Crystal & Space group & System & Functional & Average DOS within approximately ±0.2 eV of the Fermi level [states/eV per atom] \\
\hline
Ba2Sr6Ca intermetallic & C2/m & (100) surface plane, film 18.7 angstroms in thickness & DFT (PBEsol) & 1.579 \\